At the HISS level, a (100) slab of B3N2P [#119] (5.5 Å thin film) (remark: doubtful: it includes the strain energy of another functional's geometry) shows a surface energy of 1.4 J/m².
According to HSE06, a neutral antimony antisite on the gallium site (SbGa) (site 2 of 3) in ordered GaAs0.8Sb0.2 [#119] (supercell of 30 atoms) has a calculated maximum gap around the Fermi energy of 0.295 eV and a calculated energy of the lowest unoccupied state relative to the highest occupied state of 0.216 eV.